Calculated properties

Neutral He_{i} in ordered CdS0.5Se0.5 [I-42d] (40-atom cell) was studied in DFT-HSE06, where its calculated widest gap near the Fermi level equals 1.801 eV and its calculated gap between filled and empty levels equals 1.801 eV.

Mg6Pd2Cu [P-3m1] was studied in DFT-HSE06, where its density of states within about 0.2 eV of the Fermi level equals 0.307 states/eV per atom.

Neutral V_{Ba} in Na2Ba2UO2S4 [P-1] (44-atom cell) was studied in DFT-HSE06, where its calculated widest gap near the Fermi level equals 2.451 eV and its calculated gap between filled and empty levels equals 2.451 eV.

Within DFT-PBEsol, neutral V_{Si} (site 3 of 3) in Co2Ni2Si3Ge5 [Cm] (36-atom cell, from the pure elements) is found to have a formation energy of 1.8 eV.

HoTlS2 (11-20) [R-3m] (4.0 Å film) was studied in DFT-r2SCAN (remark: not the ground state), where its magnetic moment equals 1.0 μB per atom.

Within DFT-PBEsol, Cd2HgZn2S5 [Cm] is found to have a volume of 22 Å³ per atom.

Within DFT-r2SCAN, SrYGa4 (100) [I-4m2] (6.3 Å film) is found to have a work function of 3.7 eV.

A neutral He interstitial in Hf2FeSi2 [C2/m] (30-atom cell, from the pure elements) was studied in r²SCAN+SOC (remark: doubtful: it includes the strain energy of another functional's geometry), where its formation energy equals 3.0 eV.